Calculated properties

Ba2TlPCl2 [P-6m2], uniaxial strain ∥ [1-100]: -2.25%; LDA; calculated electronic band gap: 0.49 eV